Q: What does r2SCAN+rVV10 give for the reaction AlCl3 → AlCl2* + Cl* at a full inhibitor layer of aniline (bound by aniline → C6H6N* + ½ H2; 1.9 per nm²) on clean (0001) surface of ruthenium (A = 1.57 nm² per cell) (remark: an unconfirmed saddle)?
A: The atoms-in-molecules (AIM) charge of the reacting Al atom at the transition state is 2.10 e and the atoms-in-molecules (AIM) charge of the reacting Cl atom at the transition state is -0.62 e.

Task: estimate the r2SCAN+rVV10 result for the ligand transfer F* + SiHCl(CH3)2 → Cl* + SiHF(CH3)2, which hands Cl to a top Al atom (originally bonded to 4 F and 2 O) on AlOF in amorphous form (surface area of 1.39 nm² per cell) (remark: one site of one small amorphous model; the starting site has a lower form).
Answer: atomic charge of the reacting Al atom at the transition state from Bader analysis 2.62 e, atomic charge of the reacting F atom at the transition state from Bader analysis -0.91 e, atomic charge of the reacting Si atom at the transition state from Bader analysis 2.91 e and atomic charge of the reacting Cl atom at the transition state from Bader analysis -0.79 e

Task: estimate the r2SCAN+rVV10 result for the reaction GaMe3 → GaMe2* + Me* (GaMe3 = trimethylgallium) on amorphous Al₂O₃ surface with an OH density of 7.2 nm⁻² (A = 1.11 nm² per cell) (remark: one patch of a glass that a learned potential made; other bonds change too; the slab has a lower form).
Answer: atoms-in-molecules (AIM) charge of the reacting Al atom at the transition state 2.56 e, atoms-in-molecules (AIM) charge of the reacting O atom at the transition state -1.47 e, atoms-in-molecules (AIM) charge of the reacting Ga atom at the transition state 1.47 e and atoms-in-molecules (AIM) charge of the reacting C atom at the transition state -0.65 e

Q: What does r2SCAN+rVV10 give for the reaction AlMe3 → AlMe2* + Me* (dissociative adsorption) on bare Cu(111) (0.88 nm² cell)?
A: The Bader partial charge of the reacting aluminum atom at the transition state is 2.11 e and the Bader partial charge of the reacting carbon atom at the transition state is -0.39 e.

Q: What does r2SCAN+rVV10 give for the reaction NH2* + H* → NH3(g) (recombinative desorption) at an adatom and the nearest rest atom (N-H and Al-NH2) on otherwise H-covered AlN(0001)-2×2 with N adatoms (1.00 nm² cell) (remark: charges from the smooth valence density)?
A: The AIM charge of the reacting Al atom in the transition structure is 2.41 e and the AIM charge of the reacting H atom in the transition structure is 0.47 e.

Q: What does r2SCAN+rVV10 give for the reaction H* + H* → H2(g) (recombinative desorption) at two bonded surface atoms (Al-H and N-H) on otherwise unpassivated GaN(101̄0) surface (A = 1.32 nm² per surface cell)?
A: The Bader partial charge of the reacting aluminum atom at the transition state is 2.48 e and the Bader partial charge of the reacting nitrogen atom at the transition state is -1.83 e.

Task: estimate the r2SCAN+rVV10 result for the reaction AlEt3 → AlEt2* + Et* (AlEt3 = triethylaluminium) at a full inhibitor layer of butanethiol (bound by BuSH → C4H9S* + ½ H2; 5.9 per nm²) on bare Mo(110) (1.54 nm² cell) (remark: an unconfirmed saddle; the inhibitors move aside, over an unknown barrier).
Answer: atoms-in-molecules (AIM) charge of the reacting Al atom at the transition state 1.95 e and atoms-in-molecules (AIM) charge of the reacting C atom at the transition state -0.51 e

Q: What does r2SCAN+rVV10 give for the reaction O-AlMe(OiPr)* → O-AlHMe* + Me2C=O (β-hydride elimination; following O-H* + AlMe2(OiPr) → O-AlMe(OiPr)* + CH4; the grafted Al is bonded to one O and one OH of the surface) on α-cristobalite SiO2(101) with 4.9 single silanols per nm² (1.63 nm² cell)?
A: The Bader partial charge of the reacting aluminum atom at the transition state is 2.47 e, the Bader partial charge of the reacting carbon atom at the transition state is 0.87 e, the Bader partial charge of the reacting oxygen atom at the transition state is -1.38 e and the Bader partial charge of the reacting hydrogen atom at the transition state is -0.66 e.